Simulation summary

amorphous InGaZnO4 generated with a cooling rate of 3 K/ps, O atom (bonded to 2 Ga and 1 Zn; 3.36 Å from the defect) at interstitial H (charge -1; as H on metal; nearest metals Zn at 1.8 Å, In at 2.0 Å, Zn at 2.1 Å, Ga at 3.1 Å and Ga at 3.4 Å)
functional: r2SCAN
remark: not checked against measurements; a learned potential made the glass; usually not the lowest form at this charge; includes a lasting rearrangement of the glass; without the cell's charged background, about 0.2 eV higher per unit of positive charge; with the core hole its sign may differ
O 1s binding energy shift without final-state effects, relative to the O average in the defect-free film: 0.04 eV
O 1s BE shift (initial state only, same atom, defective minus pristine): 0.02 eV

a-In2O3, O atom (bonded to 4 In; 3.34 Å from the defect) at interstitial H (charge -1; as H on metal; nearest metals In at 1.9 Å, In at 2.0 Å, In at 2.8 Å, In at 2.8 Å and In at 3.3 Å)
functional: r2SCAN
remark: not checked against measurements; a learned potential made the glass; usually not the lowest form at this charge; without the cell's charged background, about 0.2 eV higher per unit of positive charge; with the core hole its sign may differ
O 1s binding energy shift without final-state effects, relative to the O average in the defect-free film: 0.10 eV
O 1s BE shift (initial state only, same atom, defective minus pristine): -0.10 eV